Calculated properties

compound & space group & theory & result \\
\hline
CdZrTeO6 & P312 & DFT-r2SCAN & calculated smallest direct gap 2.90 eV \\
Ag2BeCl6 & C222 & r2SCAN+rVV10 & volume 22.2 Å³ per atom \\
MgMnBr4 & R-3m & r2SCAN+U+rVV10 & electron effective mass 1.55 m₀ \\
YSc6Os3 & P4/mmm & DFT-r2SCAN & maximum zone-center phonon frequency without the nonanalytic correction 309 cm^-1; lowest optical phonon frequency 35 cm^-1; frequency of Y vibrating in phase with its periodic images 81 cm^-1 \\